First-principles data

Task: estimate the DFT (r2SCAN) result for ZrTiFe2Ir2Ga2 (P-4m2).
Answer: ΔEf -0.56 eV/atom

Q: What does DFT (PBEsol) give for Nb2WO8 (Cm)?
A: The volumetric mass density is 5.370 g/cm^3, the average nearest-neighbor distance is 1.848 angstrom, the unit-cell parameter a is 21.04 angstrom, the unit-cell parameter b is 3.803 angstrom, the c-axis lattice parameter is 3.847 angstrom and the cell angle beta (conventional cell) is 90.23 °.

Q: What does DD-r²SCANH give for CsLuZnF6 (P312)?
A: The theoretical Eg is 11.27 eV.

Q: What does DFT (PBEsol) give for Ti2V2C3 (R3m)?
A: The electronic density of states near the Fermi level (within about 0.2 eV) is 0.492 states/eV per atom.